Computed values

gaseous InMe(O2CH)⁻ (singlet, anion of: (formato)(methyl)indium) was studied in ωB97X-D3(BJ), where its In(center)–C(ligand) distance equals 2.266 angstrom, its center-to-ligand d_min(In–O) equals 2.544 angstrom, its maximum centre-to-ligand In–O distance equals 2.564 angstrom, its smallest C–In–O bond angle equals 88 deg, its maximum bond angle θ(C-In-O) equals 89 deg and its ∠O–In–O equals 52 deg.